First-principles data

a Si vacancy with added 3 H near the interface of Si2N2O on Si(001) (3.5 Å into the Si from interface 1) was studied in r²SCAN (remark: one site in one model; a nearby site is lower; a lower state of another sort isn't counted; a broken-symmetry spin state; includes a wider rearrangement of the stack; not checked against measurements), where its binding energy (positive if bound) relative to 3 separate atoms of interstitial H 8.4 Å into the Si (Fermi level at the CBM of Si) equals 7.29 eV.